Calculated properties

When the Hf-doped (10-11)[1-210] symmetric tilt GB in hcp Ru (Ru substitutional site, 1.9 Å off the boundary plane, 1 solute/0.66 nm²) is calculated with r2SCAN meta-GGA (remark: this method missed its lab check), the segregation energy ΔE_seg from a bulk Ru substitutional site (negative if bound) is -0.06 eV.

We ran r2SCAN meta-GGA on P at the coincidence interface of Ru(0001) with Ta-terminated WC-type TaN(0001) (substituting for Ru 3.3 Å from the interface plane, one solute atom per 1.01 nm², matched at 16:13 surface cells, rotated by 13.9°, TaN strained by 2.2% and 2.2%) (remark: not checked against measurements; an idealized interface, with no sites tried inside the TaN) and found that its segregation energy ΔE_seg from a bulk Ru substitutional site (negative if bound) is -0.50 eV.

We ran r2SCAN meta-GGA on Ta solute at the coincidence interface between Ru(0001) and Ti(0001) (one solute atom per 1.01 nm², with Ti strained 2.2% and 2.2% to fit a 16:13 surface-cell match at 13.9° rotation) (remark: not checked against measurements; an idealized interface, with no sites tried inside the Ti) and found that its segregation energy at the preferred site with respect to the substitutional position in bulk Ru (negative = exothermic) is -0.25 eV.

We ran DFT (PBEsol) on P at the Ru(0001)/TiN(111) coincidence interface with N-terminated TiN (1 solute per 1.01 nm², 16:13 surface unit cell match, twist angle 13.9°, TiN strain 0.3% and 0.3%) (remark: not checked against measurements; an idealized interface, with no sites tried inside the TiN) and found that its segregation energy at the preferred site with respect to the substitutional position in bulk Ru (negative = exothermic) is -0.49 eV.